- triclinic Sn$_{4}$AuRb$_{5}$ (space group P$\bar{1}$, triclinic): hybrid DFT (HSE06) computed band-gap energy 1.32 eV
- cubic Al$_{2}$Rh (space group Fm$\bar{3}$m, cubic): DFT (PBE) computed band-gap energy 0.00 eV